Computed values

1. amorphous In-Zn oxide (In:Zn = 1:3), Zn atom (bonded to 4 O at 1.97 to 2.06 Å), defect-free, quenched sample 3: LAK on r2SCAN geometries (remark: such values missed their lab check; a learned potential made the glass; the sign means little, as η is near 1) ⁶⁷Zn quadrupolar coupling constant C_Q 19.0 MHz
2. non-crystalline In–Ga–Zn oxide with [In]:[Ga]:[Zn] = 1:1:4, Zn atom (bonded to 4 O and 1 H; to 4 O without the defect; 1.79 Å from the defect) at an O vacancy holding two H (charge +2; as one H on metal and a hydroxyl; the missing O was bonded to 4 Zn; nearest metals Zn at 2.0 Å, Zn at 2.3 Å, Zn at 2.3 Å, Zn at 2.3 Å and Zn at 3.5 Å): LAK on r2SCAN geometries (remark: such values missed their lab check; a learned potential made the glass) ⁶⁷Zn quadrupolar coupling constant C_Q 14.5 MHz
3. non-crystalline In–Ga–Zn oxide with [In]:[Ga]:[Zn] = 1:3:6, Zn atom (bonded to 4 O; 3.99 Å from the defect) at interstitial H (charge +1; as a hydroxyl; nearest metals Ga at 2.3 Å, Zn at 2.5 Å, In at 2.6 Å, In at 2.9 Å and Ga at 2.9 Å): HSE06 on r2SCAN geometries (remark: such values missed their lab check; a learned potential made the glass) ⁶⁷Zn quadrupolar coupling constant C_Q 21.1 MHz
4. non-crystalline In–Ga–Zn oxide with [In]:[Ga]:[Zn] = 5:1:6, Zn atom (bonded to 4 O; 2.59 Å from the defect) at an O vacancy holding one H (charge -1; as H on metal; the missing O was bonded to 2 In and 2 Zn; nearest metals Zn at 1.8 Å, In at 2.0 Å, Zn at 2.3 Å, In at 2.7 Å and In at 3.7 Å): LAK on r2SCAN geometries (remark: such values missed their lab check; a learned potential made the glass; it may ionize in a larger cell; metals trap two of the electrons, and in HSE06 such forms are almost never as stable as charge +1) ⁶⁷Zn quadrupolar coupling constant C_Q 21.3 MHz
5. low-density non-crystalline InGaZnO4 (mass density 5.24 g/cm³), Zn atom (bonded to 4 O; 2.45 Å from the defect) at an O vacancy holding two H (charge +2; as one H on metal and a hydroxyl; the missing O was bonded to 2 Ga and 1 Zn; nearest metals Ga at 1.8 Å, Zn at 2.0 Å, Ga at 2.7 Å, Zn at 3.1 Å and Zn at 3.6 Å): HSE06 on r2SCAN geometries (remark: such values missed their lab check; a learned potential made the glass) ⁶⁷Zn quadrupolar coupling constant C_Q -33.2 MHz
6. amorphous In-Ga-Zn oxide (In:Ga:Zn = 1:3:2), Zn atom (bonded to 4 O; 3.47 Å from the defect) at interstitial H (charge -1; as H on metal; nearest metals Ga at 1.6 Å, Ga at 2.5 Å, Zn at 2.8 Å, Zn at 2.9 Å and Zn at 3.4 Å): r²SCAN (remark: such values missed their lab check; a learned potential made the glass; usually not the lowest form at this charge; includes a lasting rearrangement of the glass) ⁶⁷Zn quadrupolar coupling constant C_Q -18.9 MHz, electric field gradient asymmetry parameter 0.66
7. non-crystalline In–Ga–Zn oxide with [In]:[Ga]:[Zn] = 4:2:3, Zn atom (bonded to 4 O; 3.79 Å from the defect) at an O vacancy (charge 0; the missing O was bonded to 2 In, 1 Ga and 1 Zn; nearest metals In at 1.7 Å, Zn at 1.9 Å, In at 2.5 Å, Ga at 2.6 Å and Zn at 3.5 Å): r²SCAN (remark: such values missed their lab check; a learned potential made the glass; it may ionize in a larger cell) ⁶⁷Zn quadrupolar coupling constant C_Q 26.6 MHz, electric field gradient asymmetry parameter 0.27
8. non-crystalline In–Ga–Zn oxide with [In]:[Ga]:[Zn] = 2:2:1, Zn atom (neighbours O at 1.89 and 1.97 Å; H at 1.59 Å; nearest metal Ga at 3.01 Å; 1.59 Å from the defect) at interstitial H (charge -1; as H on metal; nearest metals Zn at 1.6 Å, In at 2.3 Å, In at 2.6 Å, Ga at 3.4 Å and In at 3.6 Å): HSE06 on r2SCAN geometries (remark: such values missed their lab check; a learned potential made the glass; usually not the lowest form at this charge) ⁶⁷Zn quadrupolar coupling constant C_Q 54.5 MHz, electric field gradient asymmetry parameter 0.26
9. non-crystalline In–Ga–Zn oxide with [In]:[Ga]:[Zn] = 5:1:3, Zn atom (bonded to 4 O at 1.91 to 2.10 Å), no defects, quench #3: r²SCAN (remark: such values missed their lab check; a learned potential made the glass) ⁶⁷Zn quadrupolar coupling constant C_Q 34.0 MHz, electric field gradient asymmetry parameter 0.52
10. amorphous ternary oxide containing indium and zinc in a mole ratio of 2 to 1, Zn atom (bonded to 4 O at 1.93 to 2.13 Å), no defects, quench #2: LAK on r2SCAN geometries (remark: such values missed their lab check; a learned potential made the glass) ⁶⁷Zn quadrupolar coupling constant C_Q -28.8 MHz
11. amorphous ternary oxide containing gallium and zinc in a mole ratio of 1 to 5, Zn atom (bonded to 4 O; 2.92 Å from the defect) at an O vacancy holding two H (charge +2; as one H on metal and a hydroxyl; the missing O was bonded to 4 Zn; nearest metals Zn at 2.1 Å, Zn at 2.2 Å, Zn at 2.3 Å, Zn at 2.8 Å and Zn at 3.7 Å): HSE06 on r2SCAN geometries (remark: such values missed their lab check; a learned potential made the glass; the sign means little, as η is near 1) ⁶⁷Zn quadrupolar coupling constant C_Q -5.8 MHz
12. amorphous In-Ga-Zn oxide (In:Ga:Zn = 1:1:2), Zn atom (with a share of the trapped electrons; neighbours O at 1.91, 1.95 and 2.02 Å; nearest metal In at 2.60 Å; 2.06 Å from the defect) at an O vacancy holding one H (charge -1; as H on metal; the missing O was bonded to 2 Ga and 1 Zn; nearest metals In at 1.8 Å, Zn at 2.1 Å, Ga at 2.7 Å, In at 3.0 Å and Ga at 3.1 Å): r²SCAN (remark: such values missed their lab check; a learned potential made the glass; it may ionize in a larger cell; metals trap two of the electrons, and in HSE06 such forms are almost never as stable as charge +1) ⁶⁷Zn quadrupolar coupling constant C_Q 23.6 MHz, electric field gradient asymmetry parameter 0.34
13. amorphous In-Zn oxide (In:Zn = 1:5), Zn atom (with a share of the trapped electrons; neighbours O at 1.91, 2.02 and 2.07 Å; nearest metal Zn at 2.58 Å; 1.79 Å from the defect) at an O vacancy (charge 0; the missing O was bonded to 1 In and 3 Zn; nearest metals Zn at 1.7 Å, Zn at 1.8 Å, Zn at 2.1 Å, In at 2.2 Å and Zn at 2.9 Å): r²SCAN (remark: such values missed their lab check; a learned potential made the glass; it may ionize in a larger cell) ⁶⁷Zn quadrupolar coupling constant C_Q -16.7 MHz, electric field gradient asymmetry parameter 0.68
14. non-crystalline In–Ga–Zn oxide with [In]:[Ga]:[Zn] = 1:4:1, Zn atom (bonded to 5 O; 2.82 Å from the defect) at interstitial H (charge +1; as a hydroxyl; nearest metals Ga at 2.3 Å, Zn at 2.5 Å, Ga at 2.5 Å, Ga at 2.5 Å and Zn at 2.8 Å): LAK on r2SCAN geometries (remark: such values missed their lab check; a learned potential made the glass) ⁶⁷Zn quadrupolar coupling constant C_Q -17.2 MHz
15. non-crystalline In–Ga–Zn oxide with [In]:[Ga]:[Zn] = 2:1:2, Zn atom (bonded to 4 O; 2.92 Å from the defect) at an O vacancy holding one H (charge +1; as H on metal; the missing O was bonded to 1 In, 1 Ga and 2 Zn; nearest metals Zn at 2.0 Å, Zn at 2.0 Å, Ga at 2.2 Å, In at 2.9 Å and Zn at 3.1 Å): r²SCAN (remark: such values missed their lab check; a learned potential made the glass; includes a lasting rearrangement of the glass) ⁶⁷Zn quadrupolar coupling constant C_Q 10.8 MHz, electric field gradient asymmetry parameter 0.08
16. non-crystalline In–Ga–Zn oxide with [In]:[Ga]:[Zn] = 1:2:1, Zn atom (bonded to 4 O; to 5 O without the defect; 2.77 Å from the defect) at interstitial H (charge +1; as a hydroxyl; nearest metals Zn at 2.3 Å, Ga at 2.5 Å, In at 2.7 Å, Zn at 2.8 Å and Ga at 3.0 Å): HSE06 on r2SCAN geometries (remark: such values missed their lab check; a learned potential made the glass; includes a lasting rearrangement of the glass) ⁶⁷Zn quadrupolar coupling constant C_Q 34.7 MHz
17. amorphous In-Ga-Zn oxide (In:Ga:Zn = 2:1:3), Zn atom (bonded to 4 O at 1.97 to 2.02 Å), defect-free, quenched sample 1: r²SCAN (remark: such values missed their lab check; a learned potential made the glass) ⁶⁷Zn quadrupolar coupling constant C_Q 21.1 MHz, electric field gradient asymmetry parameter 0.67
18. amorphous In-Zn oxide (In:Zn = 1:2), Zn atom (bonded to 4 O at 1.94 to 2.07 Å), defect-free, quenched sample 1: LAK on r2SCAN geometries (remark: such values missed their lab check; a learned potential made the glass) ⁶⁷Zn quadrupolar coupling constant C_Q 20.6 MHz
19. amorphous ternary oxide containing indium and zinc in a mole ratio of 1 to 1, Zn atom (bonded to 4 O; 3.97 Å from the defect) at an O vacancy holding two H (charge +2; as one H on metal and a hydroxyl; the missing O was bonded to 3 In and 1 Zn; nearest metals Zn at 1.9 Å, In at 2.2 Å, In at 2.2 Å, In at 2.7 Å and Zn at 3.3 Å): HSE06 on r2SCAN geometries (remark: such values missed their lab check; a learned potential made the glass; the structure isn't a minimum in HSE06) ⁶⁷Zn quadrupolar coupling constant C_Q -13.2 MHz
20. non-crystalline In–Ga–Zn oxide with [In]:[Ga]:[Zn] = 4:1:1, Zn atom (bonded to 4 O; 2.68 Å from the defect) at interstitial H (charge -1; as a hydroxyl; nearest metals Ga at 2.5 Å, Zn at 2.7 Å, In at 2.7 Å, Zn at 3.1 Å and In at 3.2 Å): HSE06 on r2SCAN geometries (remark: such values missed their lab check; a learned potential made the glass; it may ionize in a larger cell; metals trap two of the electrons, and in HSE06 such forms are almost never as stable as charge +1) ⁶⁷Zn quadrupolar coupling constant C_Q -30.2 MHz
21. amorphous ternary oxide containing gallium and zinc in a mole ratio of 2 to 1, Zn atom (bonded to 4 O; 2.85 Å from the defect) at interstitial H (charge +1; as a hydroxyl; nearest metals Ga at 2.4 Å, Zn at 2.5 Å, Ga at 2.7 Å, Ga at 2.8 Å and Zn at 2.8 Å): HSE06 on r2SCAN geometries (remark: such values missed their lab check; a learned potential made the glass) ⁶⁷Zn quadrupolar coupling constant C_Q 33.6 MHz
22. amorphous In-Ga-Zn oxide (In:Ga:Zn = 3:1:2), Zn atom (bonded to 5 O at 1.95 to 2.23 Å), defect-free, quenched sample 7: LAK on r2SCAN geometries (remark: such values missed their lab check; a learned potential made the glass) ⁶⁷Zn quadrupolar coupling constant C_Q 26.2 MHz
23. amorphous In-Ga-Zn oxide (In:Ga:Zn = 10:1:1), Zn atom (bonded to 5 O at 1.90 to 2.46 Å), defect-free, quenched sample 1: HSE06 on r2SCAN geometries (remark: such values missed their lab check; a learned potential made the glass; the sign means little, as η is near 1) ⁶⁷Zn quadrupolar coupling constant C_Q 22.3 MHz
24. non-crystalline In–Ga–Zn oxide with [In]:[Ga]:[Zn] = 2:1:1, Zn atom (neighbours O at 1.91, 1.92, 1.94 and 2.04 Å; nearest metal Zn at 2.86 Å; 2.08 Å from the defect) at an O vacancy (charge +2; the missing O was bonded to 3 In and 1 Zn; nearest metals Zn at 2.1 Å, In at 2.2 Å, In at 2.8 Å, In at 2.9 Å and Ga at 3.1 Å): LAK on r2SCAN geometries (remark: such values missed their lab check; a learned potential made the glass; includes a lasting rearrangement of the glass) ⁶⁷Zn quadrupolar coupling constant C_Q 27.1 MHz, electric field gradient asymmetry parameter 0.76